Crystal  System  Theory  Remark  N 1s core-level shift referenced to N with 2 C neighbours and one Ta neighbour in Ta(NMe2)5 vapour, averaged over 5 such atoms [eV]
bare a-InGaZnO4  N atom (in C8H24N4Ta; bonded to 2 C and Ta; N-C 1.45 to 1.46 Å, N-Ta 2.00 Å; one of 2 alike) of the adsorbed product of the step Ta(NMe2)5 → Ta(NMe2)4* + NMe2*, adsorption density 0.86 nm⁻²  PBEsol ΔSCF on r²SCAN+rVV10 geometries  not checked against measurements; one small patch, and a learned potential made the glass; the product may have lower forms  0.97